Simulation summary

## BaIr2Sn2 (space group I4/mmm, tetragonal)
r2SCAN meta-GGA results
lattice constant a: 4.472 angstrom
unit-cell parameter c: 12.03 angstrom
ρ_calc: 10.48 g cm⁻³
mean nearest-neighbour distance: 2.809 angstrom